First-principles data

ωB97M-V//r2SCAN+rVV10 predicts that Pt(MeCp)Me3 adsorbed on bare Si(100), with buckled dimers (p(2×2)) (coverage 0.85 per nm², reacted: split into PtC8H13 (on Si) and CH3 (on Si), 4 Pt-C bonds opened) (remark: the same calculation in r2SCAN+rVV10 missed its lab check; other products may be lower) has an E_ads for reactive adsorption from the gas phase (negative if exothermic) of -4.41 eV. rev-vdW-DF2//r2SCAN+rVV10 gives GaMe3 adsorbed on amorphous SiO2 with 4.1 Si-CH3 per nm² (coverage 0.69 per nm², reacted: split into GaC2H6 (on O) and CH3 (on Si), 1 Ga-C bond opened) (remark: not checked against measurements; one small patch, and a learned potential made the glass; other products may be lower) an E_ads for reactive adsorption from the gas phase (negative if exothermic) of -1.34 eV.